Within HSE06 on r²SCAN+rVV10 geometries, rock salt ZnS with Mg on 16.7% of the cation sites (stress-free, one quasi-random Zn40Mg8S48 cell) (remark: not checked against measurements) is found to have a highest filled level relative to the wurtzite phase's (aligned at the anions) of 0.20 eV and a lowest empty level relative to the wurtzite phase's (aligned at the anions) of -2.01 eV.

Within harmonic transition-state theory on r²SCAN+rVV10//rev-vdW-DF2, the reaction Cu(hfac)(cod)* → Cu(cyclo[CH2CH2CHCHCH2CHCHCH])(hfac)* + H* on Al-terminated θ-CuAl2(001) precovered with 1.6 CH3CH(CH2)CH3 per nm² (1.83 nm² cell, cod: 1,5-cyclooctadiene, hfac: hexafluoroacetylacetonate) (remark: the same calculation in rev-vdW-DF2 missed its lab check on clean surfaces' barriers; the surface itself rearranges; an adsorbed state may be short-lived; it may split as it lands; the layer has a lower arrangement that the search missed; may be too fast, as any rise to the separated fragments isn't counted) is found to have a log10 of the forward rate constant in s⁻¹ (200 °C) of -3.6, a log10 of the forward rate constant in s⁻¹ (300 °C) of -0.6 and a log10 of the forward rate constant in s⁻¹ (400 °C) of 1.5.

The O–vacancy complex (O(F)–V(F)) in α-calcium difluoride (ground-state structure at each charge state q) was studied in hybrid DFT (HSE06) (remark: not checked against measurements), where its relaxation volume (charge 0) equals 1.2 Å³, its slope of the formation energy with tensile biaxial strain in the (001) plane (charge 0, minimum over orientations) equals -20 meV/%, its slope of the formation energy with tensile biaxial strain in the (001) plane (charge 0, maximum over orientations) equals -4 meV/%, its slope of the formation energy with tensile strain under uniaxial stress along [110] (charge 0, minimum over orientations) equals -5 meV/% and its slope of the formation energy with tensile strain under uniaxial stress along [110] (charge 0, maximum over orientations) equals -1 meV/%.

The reaction GaCH3(g) + NH2* → NH(GaH(CH3))* (insertion in a surface bond) at a surface In atom on InN(0001) with co-adsorbed H on surrounding sites (H-covered to 0.75 monolayer, next to an H-covered In, 1.30 nm² periodic surface cell) was studied in transition-state theory on r²SCAN+rVV10 (remark: not checked against measurements; its electronic state is in doubt; the path was followed in a higher electronic state; the surface has already gained unpaired spins; the surface rearranged as it relaxed), where its log10 of the rate constant of crossing the barrier in s⁻¹ (from the adsorbed state, 400 °C) equals 3.1, its log10 of the rate constant of crossing the barrier in s⁻¹ (from the adsorbed state, 550 °C) equals 5.1 and its log10 of the rate constant of crossing the barrier in s⁻¹ (from the adsorbed state, 700 °C) equals 6.4.

Within DFT (r2SCAN), an extra O atom in amorphous W50Si20N30 (in one cell, at the most stable site, with nearby atoms W 1.94, W 1.96, W 2.01 Å away, without zero-point energy) (remark: not checked against measurements; a learned potential made the glass) is found to have a solution energy at the most stable site (per atom, from triplet O2 gas) of -2.94 eV.

An O atom (bonded to 3 In and 1 Ga; to 2 In and 1 Ga without the defect; 3.54 Å from the defect) at an O vacancy holding two H (charge 0; as one H on metal and a hydroxyl; the missing O was bonded to 3 In; nearest metals In at 2.0 Å, In at 2.2 Å, In at 2.3 Å, Zn at 3.0 Å and In at 3.2 Å) in InGaZnO4 (amorphous) was studied in DFT (r2SCAN) (remark: not checked against measurements; a learned potential made the glass; includes a lasting rearrangement of the glass; with the core hole its sign may differ), where its initial-state O 1s binding-energy shift (relative to its element's mean in the defect-free film) equals 0.59 eV and its initial-state O 1s binding-energy shift (relative to the same atom without the defect) equals 0.57 eV.

Within DFT (r2SCAN), an O atom (bonded to 3 Ga; 2.66 Å from the defect) (the lower in coupling of 2 such) at an O vacancy holding one H (charge -1; as H on metal; the missing O was bonded to 3 Ga; nearest metals Ga at 1.5 Å, Ga at 1.8 Å, Ga at 2.2 Å, Ga at 3.3 Å and Ga at 3.4 Å) in amorphous Ga2O3 (remark: such values missed their lab check; a learned potential made the glass; metals trap two of the electrons) is found to have a quadrupole coupling C_Q of ¹⁷O of 6.06 MHz and a field-gradient asymmetry η of 0.39.

Within r²SCAN+rVV10//rev-vdW-DF2, the surface step CHCHCCC* → CHCHC* + C2* on aluminum/copper-terminated η2-CuAl(001), cell axes b < c < a (remark: the same calculation in rev-vdW-DF2 missed its lab check; the surface itself rearranges) is found to have an activation barrier from the adsorbed reactant of 1.56 eV.

Mn3 cluster on Al(111) (lowest-energy geometry found, no chemical reaction with the support) was studied in r²SCAN+rVV10 (remark: this method missed its lab check), where its binding energy per atom against isolated adatoms (positive if bound) equals 0.43 eV and its binding energy per atom against free atoms (positive if bound) equals 2.57 eV.

Cu incorporated on the Sb sublattice (Cu(Sb)) in BiSbTe3 [P2/m] (chemically ordered alloy, growth conditions giving the lowest formation energy, Δμ(Cu) = -0.14 eV, Δμ(Sb) = -0.33 eV with respect to elemental Cu and Sb) was studied in r²SCAN+rVV10 with HSE06 band edges + a hydrogenic model with r²SCAN's band mass (remark: an unsure finite-size correction; not checked against measurements), where its formation energy with Fermi level at valence band top (charge -1) equals 0.85 eV.

diffusion of titanium in bulk ruthenium was studied in r²SCAN+rVV10 (remark: the same calculation in r2SCAN missed its lab check), where its activation energy including any defect formation equals 5.29 eV.

vacancy-compensated Be-doped Pca2₁ HfO2, Be on 3.12% of cation sites and vacancies on 1.56% of O sites ((001) thin film, in-plane biaxial strain +2%, one Hf31BeO63 quasirandom supercell, homogeneous ferroelectric switching along the Pbcm path in which O²⁻ penetrates the cation planes) was studied in DFT (r2SCAN) (remark: not checked against measurements), where its switching barrier equals 194.9 meV per formula unit, its energy of the reversed state relative to the start, with the dopants left in place equals 21.1 meV per formula unit and its spontaneous polarization (half the charge switched along c) equals 75.6 μC/cm².

The P–P complex (P(Si)–P(Si)) in sinoite (disilicon dinitride oxide) (charge +1, spin 1/2, about C1 symmetry, nucleus: Si with 1 O at 1.61 Å and 3 N at 1.71 to 1.75 Å, 3.01 Å from the atom with the most spin) was studied in hybrid DFT (HSE06) (remark: this charge is never the stable one), where its net spin on the atom (in its Voronoi cell) equals 0.009 electrons, its net s spin on the atom (in its PAW sphere) equals 0.002 electrons, its net p spin on the atom (in its PAW sphere) equals 0.004 electrons and its net d spin on the atom (in its PAW sphere) equals 0.002 electrons.

Within DFT-PBEsol, randomly distributed W_Ir substitutional defects in AlIr [Pm-3m] (6.1 defects per 100 lattice sites, i.e. 12% of the Ir sublattice) is found to have a typical distance from W to the nearest W of 3.16 Å, a typical distance from W to the nearest Ir of 3.01 Å, a typical distance from W to the nearest Al of 2.59 Å, a typical distance from Ir to the nearest Ir of 2.97 Å, a typical distance from Ir to the nearest Al of 2.57 Å and a typical distance from Al to the nearest Al of 2.97 Å.

Within PBEsol ΔSCF on r²SCAN+rVV10 geometries, an N atom (bonded to 2 C and Hf; one of 2 alike) of intact adsorbed Hf(NMe2)4 on clean Si0.5Ge0.5(100)-p(2×2) with buckled dimers (adsorption density 0.82 nm⁻²) (remark: its lab check passed, but had no case like this; one random arrangement of the alloy; a bond of the surface opens) is found to have a core-level N 1s binding energy (from the vacuum level of the adsorbate-free surface, calibrated to one measured line) of 403.10 eV.

the reaction RhCl(CO)2* → Rh(CO)2* + Cl* on Si-terminated MnP-type RhSi(011) (axes b < a < c) precovered with 3.8 N(CH3)2 per nm² (1.58 nm² cell) was studied in harmonic transition-state theory on r²SCAN+rVV10//rev-vdW-DF2 (remark: the same calculation in rev-vdW-DF2 missed its lab check on clean surfaces' barriers; the saddle has no imaginary mode on a rigid slab; may be too fast, as any rise to the separated fragments isn't counted), where its log10 of the forward rate constant in s⁻¹ (200 °C) equals 9.5, its log10 of the forward rate constant in s⁻¹ (300 °C) equals 10.2, its log10 of the forward rate constant in s⁻¹ (400 °C) equals 10.6 and its log10 of the reaction probability per collision from the gas (300 °C, if the layer doesn't block it) equals 0.0.

Within LAK on r²SCAN geometries, an O atom (bonded to 4 Zn; 3.87 Å from the defect) at interstitial H (charge -1; as H on metal; nearest metals Zn at 1.6 Å, Zn at 1.7 Å, In at 3.1 Å, In at 3.4 Å and Zn at 3.4 Å) in amorphous In-Ga-Zn-O (In:Ga:Zn = 5:1:6) (remark: such values missed their lab check; a learned potential made the glass; usually not the lowest form at this charge; includes a lasting rearrangement of the glass) is found to have a quadrupole coupling C_Q of ¹⁷O of 1.42 MHz.

the Mg_Zr defect 4.6 Å beneath the Si-terminated (021) surface of ZrSi2 (lattice parameters c < a < b) was studied in RPBE on rescaled rev-vdW-DF2 geometries (remark: the same calculation in rev-vdW-DF2 missed its lab check on pure metals), where its substitution energy (Mg taken from solid Mg, Zr returned to solid Zr) equals 2.98 eV.

N on O's site next to Zn on In's site in bixbyite In2O3 [Ia-3] (charge +2, spin 1, on the In site with 6 O at a mean 2.19 Å, about C1 symmetry, nucleus: In with 5 O at 2.09 to 2.19 Å, 3.4 Å from the atom with the most spin) was studied in r²SCAN on HSE06 geometries, where its quadrupole coupling eQVzz/h of ¹¹⁵In equals 290 MHz and its net spin on the atom (in its Voronoi cell) equals 0.007 electrons.

the reaction Mo(acac)3* → Mo(acac)2* + acac* on Mo(110) precovered with 4.6 CH3 per nm² (1.75 nm² cell, acac: acetylacetonate) was studied in optB88-vdW//rev-vdW-DF2 (remark: the same calculation in rev-vdW-DF2 missed its lab check on clean surfaces' barriers; any barrier to entering the layer is left out), where its energy of the transition state relative to the gas-phase reactant equals -2.03 eV.

An O atom (in C5HF6O2, which has no bond to the surface; bonded to C; accepting an H bond from N; one of 2 alike) of reacted hexafluoroacetylacetone (enol) (split into C5HF6O2 (with no bond to the surface) and H (on N)) on GaN(0001) with three NH2 and one NH3 per four outermost Ga atoms, one on each (adsorption density 0.95 nm⁻²) was studied in r²SCAN ΔSCF on r²SCAN+rVV10 geometries (remark: its lab check passed, but had no case like this; the slab has an unscreened polarization field; the slab's own field lowers the top's lines by roughly 0.2 eV against the substrate's; other products may be lower), where its core-level O 1s binding energy (from the vacuum level of the adsorbate-free surface, calibrated to one measured line) equals 535.25 eV.

The reaction Al(Me2amd)3* → Al vacancy + Al(Me2amd)3(g) (Me2amd = N,N'-dimethylacetamidinate) at a top Al atom (originally bonded to 5 F) on α-AlF3(11-20) (1.39 nm² cell) was studied in ωB97M-V//r²SCAN+rVV10 (remark: not checked against measurements; a state may be metastable), where its desorption energy of the etch product equals 5.03 eV.

Within HSE06 on r²SCAN geometries, an In atom (bonded to 6 O; 2.60 Å from the defect) at an O vacancy holding two H (charge +2; as one H on metal and a hydroxyl; the missing O was bonded to 2 In and 2 Zn; nearest metals In at 2.1 Å, Zn at 2.1 Å, Zn at 2.4 Å, In at 2.8 Å and Zn at 3.0 Å) in amorphous In-Zn oxide (In:Zn = 1:2) (remark: such values missed their lab check, which had only other elements; a learned potential made the glass) is found to have a quadrupole coupling C_Q of ¹¹⁵In of -213 MHz.

Within RPBE//rev-vdW-DF2, Ni(iPr-amd)2 adsorbed on Ni/Si-terminated NiSi(111) precovered with 3.9 CH3 per nm² (1.54 nm² cell, iPr-amd: N,N'-diisopropylacetamidinate) (remark: the same calculation in rev-vdW-DF2 missed its lab check on clean surfaces; an adsorbed state may be short-lived; it binds differently on the clean surface) is found to have a change in adsorption energy from the clean surface (positive if weaker) of 0.85 eV.